First-principles data

Task: estimate the GAM result for Ag2UF6 in P-62m.
Answer: Θ_D (elastic) 184.1 K

Task: estimate the GGA-PBEsol result for HfMo5 in Cmmm (on the lattice of VMo5).
Answer: Θ_D (elastic) 442.0 K

Q: What does GGA-PBEsol give for NbRu4Mo in C2/m?
A: The Θ_D (elastic) is 362.8 K.

Q: What does r²SCAN give for TlCdSbBr6 in P312?
A: The Θ_D (elastic) is 109.5 K.

Q: What does SevenNet-l3i5 (machine-learned potential) give for LaBi2 in Pnma?
A: The Θ_D (elastic) is 124.2 K.

Q: What does PET-MAD-S 1.6 (machine-learned potential) give for CaTl2Bi2 in Cmcm (remark: doubtful: it relaxed to a cell whose proportions differ from the given one's by over 8%)?
A: The Θ_D (elastic) is 117.0 K.

Q: What does GGA-PBEsol give for BeHgZn2Te4 in R3m?
A: The Θ_D (elastic) is 205.2 K.

Q: What does r²SCAN give for GaBAs2 in P-4m2?
A: The Θ_D (elastic) is 466.1 K.

Task: estimate the GGA-PBEsol result for NaGaP in C2/m.
Answer: Θ_D (elastic) 293.8 K and directionally averaged hole effective mass (harmonic mean) 0.555 m₀

Task: estimate the GGA-PBEsol result for BaZrTi2O7 in C2.
Answer: Θ_D (elastic) 393.2 K

Q: What does GGA-PBEsol give for CsTlIn2ICl3 in Pm?
A: The Θ_D (elastic) is 88.04 K.

Q: What does PET-OMat-S (machine-learned potential) give for Ca2Rh in Pnma?
A: The Θ_D (elastic) is 234.2 K.